{"compound": "GaN (P63mc) with Zr on 6.25% of the Ga sites (2.7×10²¹ cm⁻³)", "system": "periodic array of neutral dopants, at the undoped r2SCAN lattice, no spin-orbit coupling", "method": "HSE06 on r2SCAN geometries", "remark": "not checked against measurements; dopant states pin the Fermi level, so the carrier count is an estimate", "mean energy of the second-lowest minority-spin Zr d level in the conduction band (above the valence band edge) [eV]": 6.01, "bottom of the second-lowest minority-spin Zr d level in the conduction band (above the valence band edge) [eV]": 5.77, "top of the second-lowest minority-spin Zr d level in the conduction band (above the valence band edge) [eV]": 6.39, "filling of the second-lowest minority-spin Zr d level in the conduction band [%]": 0.0, "share on Zr of the second-lowest minority-spin Zr d level in the conduction band [%]": 50}